First-principles data

Compound	Symmetry	Case	Functional	Average distance between the defect P atom and 3 neighboring O atoms [Å]	Carbon–phosphorus bond distance in the defect center [Å]
alpha-quartz SiO2	P3_221, No. 154	substitutional C impurity at the O site adjacent to a substitutional P impurity at the Si site, charge state +1, C1 symmetry	PBEsol at r2SCAN's lattice	1.549	1.712